LDA gives Sc3Ir2Zn (P4/mmm) a mean atomic volume of 16.2 Å^3/atom.
WC predicts that La2Mn3ZnGe4 (P-4m2) has an electronic DOS in a window of about ±0.2 eV centered on the Fermi energy of 0.632 states/eV per atom, a spin polarisation of the electronic states near the Fermi level of -39.87 % and a maximum local spin moment of 3.429 μ_B.
TPSS gives beta-O (R-3m) (at 1.5 GPa) a maximum local spin moment of 0.802 μ_B.
LDA predicts that GaAl3AsSb3 (P3m1) (remark: doubtful: the k-mesh, or the interpolation on it, may be too coarse) has an electronic DOS in a window of about ±0.2 eV centered on the Fermi energy of 0.038 states/eV per atom.